Simulation summary

TASK run on Zn2SiO4 (Pmn21) finished: theoretical energy difference ΔE_g between the smallest direct and fundamental band gaps in TASK = 0.42 eV